Calculated properties

A Zn–Hf defect pair (ZnGa–HfGa) in β-Ga2O3 (space group C2/m, no. 12) (charge +1, spin 1/2, on the Ga site with 4 O at a mean 1.84 Å and the Ga site with 6 O at a mean 2.00 Å, about C1 symmetry, nucleus: Ga with 4 O at 1.81 to 1.90 Å, 1.9 Å from the atom with the most spin) was studied in PBEsol on HSE06 geometries, where its quadrupole coupling eQVzz/h of ⁶⁹Ga equals 23.4 MHz and its net spin on the atom (in its Voronoi cell) equals -0.003 electrons.
Within PBEsol on HSE06 geometries, a F–Zn defect pair (F(i)–Zn(Ga)) in GaN (charge -1, spin 1/2, about Cs symmetry, nucleus: Ga with 4 N at 1.94 to 1.95 Å, 4.14 Å from the atom with the most spin, mean of 2 alike) is found to have a quadrupole coupling eQVzz/h of ⁶⁹Ga of 1.78 MHz and a net spin on the atom (in its Voronoi cell) of 0.003 electrons.